Crystal  Symmetry  Functional  Result
Ba2AgPuO6  I4/m, no. 87  r2SCAN+U  mean Bader effective charge Q_B of Ag 0.79 e; mean Bader effective charge Q_B of Ba 1.62 e; mean Bader effective charge Q_B of Pu 2.65 e; mean Bader effective charge Q_B of O -1.11 e
MgCoSn2V3(PO4)6  P1  r2SCAN+U  mean Bader effective charge Q_B of Mg 1.77 e; mean Bader effective charge Q_B of Co 1.53 e; mean Bader effective charge Q_B of Sn 1.54 e; mean Bader effective charge Q_B of V 2.16 e; mean Bader effective charge Q_B of P 3.89 e; mean Bader effective charge Q_B of O -1.51 e